{"compound": "a parallel bilayer of GaSe midway between AbbA BccB and AbbA CaaC stacking", "system": "at +2% biaxial strain, sites lettered from the bottom, anions in capitals", "method": "LDA", "remark": "not checked against measurements", "energy relative to AbbA BccB stacking [meV per unit cell]": 17.16, "interlayer spacing between the facing atomic planes [Å]": 3.196}